Simulation summary

According to r2SCAN+rVV10, the (100) surface of BiCoTe in P213 (no spin) has a surface energy γ of 1.01 J m-2.

At the r²SCAN level, CaGeO3 perovskite in Pnma shows a max. principal κL (300 K, BTE, r2SCAN) of 9.28 W/m-K.

At the HSE06+D3 level, Ge2Sb2TeSe4 in P-3m1 shows a calculated smallest direct gap of 0.60 eV and a density ρ of 6.30 g/cm^3.

According to r²SCAN, BaOs2Si2(100) in Pnma has a surface energy γ of 0.90 J m-2.

At the r²SCAN level, Sc3O4 in Cmmm shows a spectral width of the transparent region above the lowest plasmon frequency of 2.95 eV, a spectral width of the hyperbolic region of 0.65 eV, a metric chroma (C*) of 59, a L* of 49, a CIELAB a* of 38 and a CIELAB yellow-blue coordinate b* of 44.

According to r²SCAN, NiCd in P4/mmm has a total magnetic moment per atom of 0.00 Bohr magnetons per atom.

According to r²SCAN, Ti2InN in R-3m has a formation energy per atom of -1.18 eV per atom.

According to r²SCAN, FeCoNi2 in P4/mmm has a total magnetic moment per atom of 1.50 Bohr magnetons per atom.